Simulation summary

Crystal; Case; Method; Remark; Result
SiO₂(101) surface in the α-cristobalite phase with a silanol number of 4.9 OH/nm² (single silanols); etch step (*O)3SiF + PF5(g) → (*O)2SiF2 + *OPF4 (PF5 breaking the Si-O back bond), cell area 1.63 nm²; r2SCAN+rVV10; charges from the smooth valence density; "Bader charge Q_B (reacting Si, TS) 3.26 e; Bader charge Q_B (reacting O, TS) -1.57 e; Bader charge Q_B (reacting P, TS) 3.85 e; Bader charge Q_B (reacting F, TS) -0.82 e"
TiN(100) (clean surface); "reaction [Cl]* + Ru(EtCp)2 → EtCp* + [Cl]Ru(EtCp) (Ru(EtCp)2 = bis(ethylcyclopentadienyl)ruthenium) at a full inhibitor layer of chlorotrimethylsilane (bound by SiMe3Cl → SiC3H9* + Cl*; 2.2 per nm²), less one molecule per cell,, surface cell area 1.78 nm²"; r2SCAN+rVV10; not checked against measurements; energy of the separated products relative to the separated reactants 2.08 eV
a-InGaZnO₄ at a low density of 5.24 g/cm³; "In atom (bonded to 6 O; 3.96 Å from the defect) at an O vacancy holding one H (charge +1; as H on metal; the missing O was bonded to 1 In, 1 Ga and 1 Zn; nearest metals Zn at 1.9 Å, In at 2.2 Å, Zn at 2.7 Å, Ga at 2.9 Å and In at 3.2 Å)"; DFT (r2SCAN); "not checked against measurements; a learned potential made the glass; without the cell's charged background, about 0.2 eV higher per unit of positive charge; with the core hole its sign may differ"; "In 1s binding energy shift in the initial-state approximation, relative to the In mean in the pristine film -0.32 eV; initial-state ΔBE(In 1s) vs. the same atom without the defect -0.04 eV"
Mo(NH)F₂* → Mo(NH)F* + F* on the Mo/N-terminated β-Mo₂N(001) surface; -; harmonic transition-state theory on r2SCAN+rVV10//rev-vdW-DF2; the same calculation in rev-vdW-DF2 missed its lab check on barriers; "log10 of the forward rate constant in s⁻¹ at 200 °C 8.0; log10 of the forward rate constant in s⁻¹ at 300 °C 8.9; log10 of the forward rate constant in s⁻¹ at 400 °C 9.4; log10 of the site-normalized backward rate constant in s⁻¹ at unit coverages, 300 °C 8.0"
bare Ru(0001); "reaction Ru(EtCp)2 → C14H17Ru* + H* (by C-H scission; Ru(EtCp)2 = bis(ethylcyclopentadienyl)ruthenium) at a full inhibitor layer of trichloro(propyl)silane (bound by Si(nPr)Cl3 → SiC3H7Cl* + 2 Cl*; 1.3 per nm²), less one molecule per cell,, 1.57 nm² cell, gas at 10 Pa"; transition-state theory on rev-vdW-DF2//r2SCAN+rVV10; "not checked against measurements; with estimated vibrations"; "k_B T² d ln k/dT for the reaction from the adsorbed state at 250 °C 0.37 eV; log10 of the forward rate constant from the adsorbed state (s⁻¹) at 250 °C 9.5; log10(k_−1/s⁻¹) for the reverse step at 250 °C 7.0; decadic logarithm of the reaction probability per incident molecule at 250 °C 0.0"
OH-covered monoclinic HfO₂(1̄11) (2.3 terminal OH nm⁻², 2.3 bridging OH nm⁻²); "band of the Hf-O stretch of OH bonded to two Hf (mixed with the skeletal bend at Hf bonded to three Cl and three O; one mode per cell) at the reacting site after the step O-H* + HfCl4 → O-HfCl3* + HCl, 1.3 nm² surface cell"; r2SCAN+rVV10; "not checked against measurements; the product may have lower forms; less sure, as it couples to atoms that were held"; infrared intensity I_⊥ (per cell, field perpendicular to the surface plane) 4.7 km/mol
bond scission of adsorbed MoOCl₃ that gives MoOCl₂* and Cl* on molybdenum (110); -; optB88-vdW//rev-vdW-DF2; this method puts whole depositions too far uphill; reaction energy E_rxn, non-interacting separate adsorbates -0.40 eV